{"formula": "GdP2Ru2", "sg": "#139", "xc": "r2SCAN meta-GGA", "volumetric mass density [g/cm3]": 8.87, "energy of cohesion [eV per atom]": 5.79, "total DOS at the Fermi energy [per eV per atom]": 0.30}